DFT results

Compound & Case & Method & Remark & Share of the conduction band edge on Ta [%] & Spin splitting of the conduction band edge (minority minus majority) [eV] \\
\hline
R3m-phase InGaZnO4 doped on the Ga site at Ta/(Ta + Ga) = 25 at.% (3.1×10²¹ Ta atoms/cm³) & Ga and Zn on separate crystal planes, periodically arranged neutral dopants, cell fixed to the undoped r2SCAN one, spin-orbit interaction omitted & r2SCAN & not checked against measurements; dopant states pin the Fermi level, so the carrier count is an estimate & 2.2 & 0.036 \\